Computed values

compound	symmetry	system	method	remark	result
YbNi₂B₂C	#139	Fe_{Ni}, 10% Fe	PBEsol	doubtful: the average over energy may be far from the value at the Fermi level itself, and can even change the other way	density of states N(E) averaged over approximately E_F ± 0.4 eV 1.767 states/eV per atom
CuAgSb₂S₄	#31	-	LDA	-	electron band mass 0.34 m0
CuSnSb₂	#122	-	r2SCAN+SOC	-	enthalpy of formation 0.06 eV/atom
Ta₄NbW₁₁	#115	V_{W}× (site 3 of 7), 32-atom cell	SG4	-	density of states N(E) averaged over approximately E_F ± 0.4 eV 0.591 states/eV per atom
β-InSe	-	Ir_{In}, 1 in 16	vdW-DF2	doubtful: it includes the strain energy of another functional's geometry	substitution energy E_sub 2.59 eV
MoAs₂	#12	-	r2SCAN+SOC	doubtful: it includes the strain energy of another functional's geometry	enthalpy of formation -0.28 eV/atom
Cu₂HfS₃	#12	-	PBEsol	-	incompressibility 62 GPa
Ca₂Pd₃	#127	(100) slab, 10.5 Å film	PBEsol	-	work function φ 3.15 eV
CaLa₂In₉	#123	V_{In}× (site 2 of 4), 24-atom cell, from the pure elements	PBEsol	-	E_f 1.52 eV
Cd₄Zn₂S₃Te₃	#156	-	PBEsol	-	theoretical energy of the lowest unoccupied state relative to the highest occupied state 0.071 eV
Ag₂CdSnS₃Se	#8	Cl_{S} (site 1 of 2), 16.7% Cl	r2SCAN	-	theoretical largest E_g near the Fermi energy 0.367 eV; theoretical energy of the lowest unoccupied state relative to the highest occupied state 0.000 eV
Cr₂As	#129	(100) slab, 7.0 Å film	PBEsol+DMFT	-	largest screened d-shell local moment in the paramagnetic phase 3.946 μB; highest instantaneous on-site magnetic moment of the d electrons 4.096 μB
In2GaPAs2	Pm	neutral P-on-As antisite (site 1 of 4), 24-atom cell	GW (G₀W₀@r2SCAN)	-	theoretical largest E_g near the Fermi energy 0.685 eV; theoretical energy of the lowest unoccupied state relative to the highest occupied state 0.685 eV
ZrOHBr	#160	-	evGW@r2SCAN	-	theoretical VBM–CBM gap 5.29 eV
LiAgSO4	I-4	(100) surface, 12.7 Å film	HSEsol	-	E_vac − E_CBM 3.37 eV
La2Lu2Co2Sn5	Cm	-	HSE06	-	mean atomic volume 24.1 Å3/atom
Ti5Si3	P63/mcm	Sb substituting for Ti (15-fold site), 1 in 20	r2SCAN+SOC	-	substitution energy E_sub 2.83 eV
ordered GaP₀.₇₅As₀.₂₅	#17	V_{P}× (site 1 of 3), 32-atom cell, from the pure elements	r2SCAN+D3(BJ)	-	E_f 3.82 eV
Sr₂Pt₄NiGe₃	#115	-	PBEsol+DMFT	-	largest screened d-shell local moment in the paramagnetic phase 0.380 μB; highest instantaneous on-site magnetic moment of the d electrons 1.023 μB
ordered Hf₀.₅Ti₀.₅Ge₀.₂₅Si₁.₇₅	#5	V_{Si}× (next to 1 Ge, 3 Hf, 4 Si and 2 Ti), 24-atom cell, from the pure elements	LDA	doubtful: it includes the strain energy of another functional's geometry	E_f 2.83 eV
Sc2NiAs	Amm2	(010) surface, 7.3 Å film	PBEsol	-	work function φ 3.67 eV
NaLiMnBr₂Cl₂	#6	-	r2SCANh	-	magnetization M 0.71 μ_B/atom
Cu₂CoBr₄	#121	-	MACE-MPA-0 (machine-learned potential)	-	enthalpy of formation -0.43 eV/atom
Pt₃Sn₂	#63	Cd_{Sn} (7-fold site), 1 in 12	rev-vdW-DF2	doubtful: it includes the strain energy of another functional's geometry	substitution energy E_sub 0.87 eV